crystal & symmetry & functional & magnitude of the Np spin magnetic moment with spin-orbit coupling [μB] \\
\hline
rhombohedral PbCd$_{2}$NpO$_{6}$ & #146 & r²SCAN & 0.98 \\